Computed values

tetragonal Ag2BeSiTe4 in I-42m was studied in r2SCAN, on the structure from r2SCANh, of the electrons alone, at long wavelengths, where its n_r2SCAN equals 3.054 and its r2SCAN birefringence equals 0.062.